Calculations on a sheet of InGaSSe (P3m1) (1 layer) with HSE06@PBE yield a theoretical direct band gap of 2.126 eV. Calculations on ordered Ba0.25Sr0.75F2 (Pm-3m) with PBEsol yield a theoretical largest energy gap near the Fermi level of 6.543 eV and a theoretical energy separation between the highest filled and lowest empty states of 6.543 eV. With LDA, we obtain for a neutral W vacancy in WMoSSe3 (P3m1) (24-atom cell) (remark: doubtful) a total spin moment ms of the cell of 0.310 μ_B and a maximum spin magnetic moment on a single atom of 0.051 μ_B. Calculations on a (001)-oriented surface of stranskiite (CuZn2As2O8) (18.8 Å film) with PBEsol yield a maximum spin magnetic moment on a single atom of 0.609 μ_B. With SevenNet-l3i5 (machine-learned potential), we obtain for ordered Zr0.4Ti0.6N (C2/m) an atomic volume of 10.7 Å³/atom. Calculations on a (100)-oriented surface of monoclinic aluminum orthoniobate (11.7 Å film) with revPBE yield an ionization potential (IP) of 7.47 eV. Calculations on a (010)-oriented surface of TiVSi2 (Cmmm) (6.3 Å film) with PBE yield an electronic density of states near the Fermi level (within about 0.2 eV) of 0.951 states/eV per atom. Calculations on a sheet of AgBiOCl2 (Cmcm) (1 layer) with rev-vdW-DF2 yield an EA of 4.04 eV. With PBE, we obtain for scandium at the tantalum position (site 2 of 2) in TiTaNbC3 (P-3m1) (25% Sc) an electronic density of states near the Fermi level (within about 0.4 eV) of 0.288 states/eV per atom. Calculations on a (001)-oriented surface of TaP4 (C2/c) (11.1 Å film) with PBEsol yield an electronic density of states near the Fermi level (within about 0.2 eV) of 0.392 states/eV per atom. Calculations on MgInAlO4 (R3m) with PBE yield an enthalpy of formation of -2.37 eV/atom. With PBE, we obtain for a neutral C vacancy (next to 4 Hf and 2 Zr) in HfZrC2 (P4/mmm) (32-atom cell) an electronic density of states near the Fermi level (within about 0.4 eV) of 0.206 states/eV per atom. Calculations on PbSn2SSe2 (P-3m1) with PBE yield an enthalpy of formation of -0.53 eV/atom. With PBE, we obtain for a (110)-oriented surface of NiAg (Pm-3m) (8.5 Å film) a magnetic moment per atom of 0.20 μB/atom. Calculations on a sheet of GeP (C2/m) (2 layers) with PBE+D3(BJ) yield a cleaving energy of 0.55 J m⁻². Calculations on TaW2 (Fmmm) with EAM (force field) yield an atomic volume of 16.4 Å³/atom. With PBE, we obtain for the (100) surface of HfO2 (P42/nmc) (10.8 Å film) an E_surf of 0.92 J m⁻². Calculations on a (110)-oriented surface of rock salt gadolinium monosulfide (3.9 Å film) with PBEsol (remark: not the ground state) yield an E_surf of 1.24 J m⁻². Calculations on Cd3SSeTe (Cm) with PET-MAD-S 1.6 (machine-learned potential) yield an enthalpy of formation of -0.71 eV/atom. Calculations on bromine at the sulfur position (site 5 of 7) in ordered MoS1.75Se0.25 (P3m1) (14.3% Br) with PBE yield a theoretical energy separation between the highest filled and lowest empty states of 0.000 eV. With vdW-DF-cx, we obtain for a (110)-oriented surface of Ge2N2O (Cmc21) (19.7 Å film) (remark: doubtful: it includes the strain energy of another functional's geometry) an E_surf of 1.44 J m⁻². Calculations on the (010) surface of Hf2TaC3 (Immm) (9.1 Å film) with LDA yield a theoretical VBM–CBM gap of 0.00 eV. With PBE, we obtain for a (010)-oriented surface of ZrCS (C2/m) (5.4 Å film) an electronic density of states near the Fermi level (within about 0.4 eV) of 0.615 states/eV per atom. Calculations on TaMoSe4 (P-6m2) with r²SCAN+rVV10 yield an electronic density of states near the Fermi level (within about 0.4 eV) of 0.346 states/eV per atom.